DFT results

| compound | space group | theory | calculated band gap [eV] |
|---|---|---|---|
| PdGaF6 | No. 2 | r2SCAN | 1.1 |
| BaCa2In6O12 | No. 174 | r2SCAN | 2.8 |
| Ca2CuFeO3S | No. 129 | r2SCAN | 1.1 |
| TaOF3 | No. 63 | r2SCAN+rVV10 | 3.8 |